TiI4 adsorbed on a full inhibitor layer of aniline (bound by aniline → C6H6N* + ½ H2; 4.5 per nm²), less one molecule per cell, on TiN(100) (clean surface) (1.78 nm² surface unit cell) was studied in r2SCAN+rVV10 (remark: not checked against measurements), where its E_ads of the molecule (negative = bound) equals -0.72 eV. Within rev-vdW-DF2//r2SCAN+rVV10, Mo(CO)6 adsorbed on a full inhibitor layer of methanethiol (bound by MeSH → CH3S* + ½ H2; 8.1 per nm²), less one molecule per cell, on clean W(110) (1.48 nm² surface unit cell) (remark: not checked against measurements; the reference layer relaxed to a lower form) is found to have an E_ads of the molecule (negative = bound) of -0.37 eV. Within r2SCAN+rVV10, tetrakis(dimethylamido)hafnium adsorbed on a full inhibitor layer of butyltrihydroxysilane (bound by Si(nBu)(OH)3 + OH* → SiC4H11O3* + H2O; 4.2 per nm²), less one molecule per cell, on amorphous HfO2 with 6.7 OH per nm² (1.19 nm² cell) (remark: not checked against measurements; one patch of a glass that a learned potential made; the reference layer relaxed to a lower form) is found to have an E_ads of the molecule (negative = bound) of -0.99 eV. Within rev-vdW-DF2//r2SCAN+rVV10, bis(cyclopentadienyl)nickel adsorbed on a full inhibitor layer of aniline (bound by aniline → C6H6N* + ½ H2; 5.4 per nm²) on bare Cu(111) (1.48 nm² cell) (remark: not checked against measurements) is found to have an E_ads of the molecule (negative = bound) of -0.37 eV.